Computed values

Crystal	Symmetry	Case	Functional	Remark	Result
CuGeInS4	I-4, tetragonal	-1.2% (001) biaxial strain	LDA	-	hole effective mass (harmonic mean over directions) 0.388 m₀; strain energy per atom 0.879 meV/atom; average in-plane normal stress (+ tensile, − compressive) -0.564 GPa
AlInO6ScY	R3, rhombohedral	-1.5% axial strain in the [1-100] direction	PBE	doubtful	hole effective mass (harmonic mean over directions) 1.763 m₀
CsF6HfTl	P3m1, trigonal	-	r2SCAN	-	hole effective mass (harmonic mean over directions) 2.885 m₀
Pb6Se5Sn2Te3	Pm, monoclinic	-	rVV10	doubtful: the gap is so narrow that the bands may be inverted	hole effective mass (harmonic mean over directions) 0.116 m₀